Calculated properties

formula & symmetry & theory & result \\
\hline
Y2TaO5 & C2/m & PET-MAD, harmonic, on a structure that the potential relaxed and DFT didn't & MLIP-predicted lowest ω_opt(Γ) (< 0 if imaginary) 111 1/cm; highest Γ-point phonon frequency without LO-TO splitting (machine-learning potential) 745 1/cm; lowest cell-doubling zone-boundary phonon frequency (MLIP, imaginary modes shown as negative) 46 1/cm; largest imaginary phonon frequency from a machine-learning potential (given as negative, 0 if none) 0 1/cm; maximum phonon frequency (machine-learning potential) 745 1/cm; first moment of the normalised phonon DOS from a machine-learned potential 333 1/cm \\
Ge3 Hf1 & Pmma, no. 51 & PET-MAD, harmonic, on a structure that the potential relaxed and DFT didn't & MLIP-predicted lowest ω_opt(Γ) (< 0 if imaginary) -24 1/cm; highest Γ-point phonon frequency without LO-TO splitting (machine-learning potential) 318 1/cm; lowest cell-doubling zone-boundary phonon frequency (MLIP, imaginary modes shown as negative) -24 1/cm; largest imaginary phonon frequency from a machine-learning potential (given as negative, 0 if none) -24 1/cm; maximum phonon frequency (machine-learning potential) 318 1/cm \\
Al1 Ba1 Ni1 Si2 & R-3m, no. 166 & PET-MAD, harmonic, on a structure that the potential relaxed and DFT didn't & MLIP-predicted lowest ω_opt(Γ) (< 0 if imaginary) 68 1/cm; highest Γ-point phonon frequency without LO-TO splitting (machine-learning potential) 435 1/cm; lowest cell-doubling zone-boundary phonon frequency (MLIP, imaginary modes shown as negative) 36 1/cm; largest imaginary phonon frequency from a machine-learning potential (given as negative, 0 if none) 0 1/cm; maximum phonon frequency (machine-learning potential) 435 1/cm; first moment of the normalised phonon DOS from a machine-learned potential 222 1/cm \\
C2 W3 & Amm2, no. 38 & PET-MAD, harmonic, on a structure that the potential relaxed and DFT didn't & MLIP-predicted lowest ω_opt(Γ) (< 0 if imaginary) 8 1/cm; highest Γ-point phonon frequency without LO-TO splitting (machine-learning potential) 879 1/cm; lowest cell-doubling zone-boundary phonon frequency (MLIP, imaginary modes shown as negative) 4 1/cm; largest imaginary phonon frequency from a machine-learning potential (given as negative, 0 if none) 0 1/cm; maximum phonon frequency (machine-learning potential) 879 1/cm; first moment of the normalised phonon DOS from a machine-learned potential 335 1/cm \\
Ca2TaTe4 & P-1 & PET-MAD, harmonic, on a structure that the potential relaxed and DFT didn't & MLIP-predicted lowest ω_opt(Γ) (< 0 if imaginary) -38 1/cm; highest Γ-point phonon frequency without LO-TO splitting (machine-learning potential) 226 1/cm; lowest cell-doubling zone-boundary phonon frequency (MLIP, imaginary modes shown as negative) -38 1/cm; largest imaginary phonon frequency from a machine-learning potential (given as negative, 0 if none) -38 1/cm; maximum phonon frequency (machine-learning potential) 229 1/cm \\
Sr2FeAuS4 & Pmc21 & PET-OMat, harmonic, on a structure that the potential relaxed and DFT didn't & MLIP-predicted lowest ω_opt(Γ) (< 0 if imaginary) 22 1/cm; highest Γ-point phonon frequency without LO-TO splitting (machine-learning potential) 381 1/cm; lowest cell-doubling zone-boundary phonon frequency (MLIP, imaginary modes shown as negative) 10 1/cm; largest imaginary phonon frequency from a machine-learning potential (given as negative, 0 if none) 0 1/cm; maximum phonon frequency (machine-learning potential) 381 1/cm; first moment of the normalised phonon DOS from a machine-learned potential 156 1/cm \\
Ag2 Ge1 Hf1 O5 & P21/c, no. 14 & PET-MAD, harmonic, on a structure that the potential relaxed and DFT didn't & MLIP-predicted lowest ω_opt(Γ) (< 0 if imaginary) 39 1/cm; highest Γ-point phonon frequency without LO-TO splitting (machine-learning potential) 860 1/cm; lowest cell-doubling zone-boundary phonon frequency (MLIP, imaginary modes shown as negative) 26 1/cm; largest imaginary phonon frequency from a machine-learning potential (given as negative, 0 if none) 0 1/cm; maximum phonon frequency (machine-learning potential) 869 1/cm; first moment of the normalised phonon DOS from a machine-learned potential 298 1/cm \\
Gd1 Hf1 Li1 O4 & Pnnm, no. 58 & PET-OMat, harmonic, on a structure that the potential relaxed and DFT didn't & MLIP-predicted lowest ω_opt(Γ) (< 0 if imaginary) 68 1/cm; highest Γ-point phonon frequency without LO-TO splitting (machine-learning potential) 659 1/cm; lowest cell-doubling zone-boundary phonon frequency (MLIP, imaginary modes shown as negative) 41 1/cm; largest imaginary phonon frequency from a machine-learning potential (given as negative, 0 if none) 0 1/cm; maximum phonon frequency (machine-learning potential) 695 1/cm; first moment of the normalised phonon DOS from a machine-learned potential 330 1/cm \\
Mg3 O5 Sr2 & Pmmn, no. 59 & PET-MAD, harmonic, on a structure that the potential relaxed and DFT didn't & MLIP-predicted lowest ω_opt(Γ) (< 0 if imaginary) 51 1/cm; highest Γ-point phonon frequency without LO-TO splitting (machine-learning potential) 660 1/cm; lowest cell-doubling zone-boundary phonon frequency (MLIP, imaginary modes shown as negative) 27 1/cm; largest imaginary phonon frequency from a machine-learning potential (given as negative, 0 if none) 0 1/cm; maximum phonon frequency (machine-learning potential) 660 1/cm; first moment of the normalised phonon DOS from a machine-learned potential 332 1/cm \\
Sn2IrO6 & Pmn21 & PET-OMat, harmonic, on a structure that the potential relaxed and DFT didn't & MLIP-predicted lowest ω_opt(Γ) (< 0 if imaginary) 19 1/cm; highest Γ-point phonon frequency without LO-TO splitting (machine-learning potential) 715 1/cm; lowest cell-doubling zone-boundary phonon frequency (MLIP, imaginary modes shown as negative) 9 1/cm; largest imaginary phonon frequency from a machine-learning potential (given as negative, 0 if none) 0 1/cm; maximum phonon frequency (machine-learning potential) 726 1/cm; first moment of the normalised phonon DOS from a machine-learned potential 378 1/cm \\
Pd8 Si1 & Cmcm, no. 63 & PET-MAD, harmonic, on a structure that the potential relaxed and DFT didn't & MLIP-predicted lowest ω_opt(Γ) (< 0 if imaginary) 39 1/cm; highest Γ-point phonon frequency without LO-TO splitting (machine-learning potential) 362 1/cm; lowest cell-doubling zone-boundary phonon frequency (MLIP, imaginary modes shown as negative) 21 1/cm; largest imaginary phonon frequency from a machine-learning potential (given as negative, 0 if none) 0 1/cm; maximum phonon frequency (machine-learning potential) 362 1/cm; first moment of the normalised phonon DOS from a machine-learned potential 154 1/cm \\
Au2SnO4 & Amm2 & PET-MAD, harmonic, on a structure that the potential relaxed and DFT didn't & MLIP-predicted lowest ω_opt(Γ) (< 0 if imaginary) 39 1/cm; highest Γ-point phonon frequency without LO-TO splitting (machine-learning potential) 736 1/cm; lowest cell-doubling zone-boundary phonon frequency (MLIP, imaginary modes shown as negative) 16 1/cm; largest imaginary phonon frequency from a machine-learning potential (given as negative, 0 if none) 0 1/cm; maximum phonon frequency (machine-learning potential) 737 1/cm; first moment of the normalised phonon DOS from a machine-learned potential 332 1/cm \\
Cu4 Si3 & R-3m, no. 166 & PET-MAD, harmonic, on a structure that the potential relaxed and DFT didn't & MLIP-predicted lowest ω_opt(Γ) (< 0 if imaginary) 7 1/cm; highest Γ-point phonon frequency without LO-TO splitting (machine-learning potential) 503 1/cm; lowest cell-doubling zone-boundary phonon frequency (MLIP, imaginary modes shown as negative) -56 1/cm; largest imaginary phonon frequency from a machine-learning potential (given as negative, 0 if none) -56 1/cm; maximum phonon frequency (machine-learning potential) 503 1/cm \\
In2 N4 Zn3 & P3m1, no. 156 & PET-MAD, harmonic, on a structure that the potential relaxed and DFT didn't & MLIP-predicted lowest ω_opt(Γ) (< 0 if imaginary) 3 1/cm; highest Γ-point phonon frequency without LO-TO splitting (machine-learning potential) 772 1/cm; lowest cell-doubling zone-boundary phonon frequency (MLIP, imaginary modes shown as negative) -1 1/cm; maximum phonon frequency (machine-learning potential) 772 1/cm \\
Ru3 Te5 & Cmc21, no. 36 & PET-MAD, harmonic, on a structure that the potential relaxed and DFT didn't & MLIP-predicted lowest ω_opt(Γ) (< 0 if imaginary) 47 1/cm; highest Γ-point phonon frequency without LO-TO splitting (machine-learning potential) 240 1/cm; lowest cell-doubling zone-boundary phonon frequency (MLIP, imaginary modes shown as negative) 24 1/cm; largest imaginary phonon frequency from a machine-learning potential (given as negative, 0 if none) 0 1/cm; maximum phonon frequency (machine-learning potential) 242 1/cm; first moment of the normalised phonon DOS from a machine-learned potential 152 1/cm \\
Pt1 Se3 W1 & P312, no. 149 & PET-MAD, harmonic, on a structure that the potential relaxed and DFT didn't & MLIP-predicted lowest ω_opt(Γ) (< 0 if imaginary) -1 1/cm; highest Γ-point phonon frequency without LO-TO splitting (machine-learning potential) 312 1/cm; lowest cell-doubling zone-boundary phonon frequency (MLIP, imaginary modes shown as negative) -1 1/cm; maximum phonon frequency (machine-learning potential) 312 1/cm \\
Co2Au2Se5 & Pm & a learned potential, harmonic, on a structure that the potential relaxed and DFT didn't & MLIP-predicted lowest ω_opt(Γ) (< 0 if imaginary) -5 1/cm; highest Γ-point phonon frequency without LO-TO splitting (machine-learning potential) 286 1/cm; lowest cell-doubling zone-boundary phonon frequency (MLIP, imaginary modes shown as negative) -14 1/cm; largest imaginary phonon frequency from a machine-learning potential (given as negative, 0 if none) -14 1/cm; maximum phonon frequency (machine-learning potential) 290 1/cm \\
Nb1 Zn1 & P4/mmm, no. 123 & PET-MAD, harmonic, on a structure that the potential relaxed and DFT didn't & MLIP-predicted lowest ω_opt(Γ) (< 0 if imaginary) 169 1/cm; highest Γ-point phonon frequency without LO-TO splitting (machine-learning potential) 243 1/cm; lowest cell-doubling zone-boundary phonon frequency (MLIP, imaginary modes shown as negative) 49 1/cm; largest imaginary phonon frequency from a machine-learning potential (given as negative, 0 if none) 0 1/cm; maximum phonon frequency (machine-learning potential) 249 1/cm; first moment of the normalised phonon DOS from a machine-learned potential 162 1/cm \\
Al5 Mg1 Ni1 & I4/mmm, no. 139 & PET-MAD, harmonic, on a structure that the potential relaxed and DFT didn't & MLIP-predicted lowest ω_opt(Γ) (< 0 if imaginary) 87 1/cm; highest Γ-point phonon frequency without LO-TO splitting (machine-learning potential) 370 1/cm; lowest cell-doubling zone-boundary phonon frequency (MLIP, imaginary modes shown as negative) 38 1/cm; largest imaginary phonon frequency from a machine-learning potential (given as negative, 0 if none) 0 1/cm; maximum phonon frequency (machine-learning potential) 388 1/cm; first moment of the normalised phonon DOS from a machine-learned potential 224 1/cm \\
Hf4S5 & Cm & PET-MAD, harmonic, on a structure that the potential relaxed and DFT didn't & MLIP-predicted lowest ω_opt(Γ) (< 0 if imaginary) 79 1/cm; highest Γ-point phonon frequency without LO-TO splitting (machine-learning potential) 408 1/cm; lowest cell-doubling zone-boundary phonon frequency (MLIP, imaginary modes shown as negative) 46 1/cm; largest imaginary phonon frequency from a machine-learning potential (given as negative, 0 if none) 0 1/cm; maximum phonon frequency (machine-learning potential) 412 1/cm; first moment of the normalised phonon DOS from a machine-learned potential 222 1/cm \\
O6 Se1 Sr2 Zn1 & P21, no. 4 & PET-MAD, harmonic, on a structure that the potential relaxed and DFT didn't & MLIP-predicted lowest ω_opt(Γ) (< 0 if imaginary) 63 1/cm; highest Γ-point phonon frequency without LO-TO splitting (machine-learning potential) 905 1/cm; lowest cell-doubling zone-boundary phonon frequency (MLIP, imaginary modes shown as negative) 46 1/cm; largest imaginary phonon frequency from a machine-learning potential (given as negative, 0 if none) 0 1/cm; maximum phonon frequency (machine-learning potential) 928 1/cm; first moment of the normalised phonon DOS from a machine-learned potential 331 1/cm \\
Ga2 Sn2 Ti1 & Pn-3m, no. 224 & PET-MAD, harmonic, on a structure that the potential relaxed and DFT didn't & MLIP-predicted lowest ω_opt(Γ) (< 0 if imaginary) 63 1/cm; highest Γ-point phonon frequency without LO-TO splitting (machine-learning potential) 314 1/cm; lowest cell-doubling zone-boundary phonon frequency (MLIP, imaginary modes shown as negative) 64 1/cm; largest imaginary phonon frequency from a machine-learning potential (given as negative, 0 if none) 0 1/cm; maximum phonon frequency (machine-learning potential) 328 1/cm; first moment of the normalised phonon DOS from a machine-learned potential 153 1/cm \\
La1 Sb1 Te3 & Cmcm, no. 63 & PET-MAD, harmonic, on a structure that the potential relaxed and DFT didn't & MLIP-predicted lowest ω_opt(Γ) (< 0 if imaginary) 28 1/cm; highest Γ-point phonon frequency without LO-TO splitting (machine-learning potential) 148 1/cm; lowest cell-doubling zone-boundary phonon frequency (MLIP, imaginary modes shown as negative) 26 1/cm; largest imaginary phonon frequency from a machine-learning potential (given as negative, 0 if none) 0 1/cm; maximum phonon frequency (machine-learning potential) 164 1/cm; first moment of the normalised phonon DOS from a machine-learned potential 89 1/cm \\
Ga2 Mg2 N5 P1 & Pna21, no. 33 & PET-MAD, harmonic, on a structure that the potential relaxed and DFT didn't & MLIP-predicted lowest ω_opt(Γ) (< 0 if imaginary) 81 1/cm; highest Γ-point phonon frequency without LO-TO splitting (machine-learning potential) 965 1/cm; lowest cell-doubling zone-boundary phonon frequency (MLIP, imaginary modes shown as negative) 46 1/cm; largest imaginary phonon frequency from a machine-learning potential (given as negative, 0 if none) 0 1/cm; maximum phonon frequency (machine-learning potential) 971 1/cm; first moment of the normalised phonon DOS from a machine-learned potential 471 1/cm \\